bare Pt(111), surface Pt atom (bonded to 9 Pt, and to C of the adsorbate; 0.3 Å above the adsorbate-free surface's top heavy atom) beside the adsorbed product of the step SiMe3* → SiMe2* + Me* (earlier: SiMe3(NMe2) dissociates at its bond to NMe2), coverage 0.94 per nm²; r²SCAN ΔSCF on r²SCAN+rVV10 geometries (remark: its lab check passed, but had no case like this; the program warned about the relaxation's electronic state; the product may have lower forms); core-level Pt 4f7/2 binding energy (from the Fermi level, calibrated to one measured line): 71.56 eV; core-level Pt 4f7/2 binding-energy shift (relative to the substrate's own line): 0.50 eV; initial-state part of the Pt 4f7/2 shift (relative to the substrate's own line): 0.05 eV; final-state (screening) part of the Pt 4f7/2 shift (relative to the substrate's own line): 0.45 eV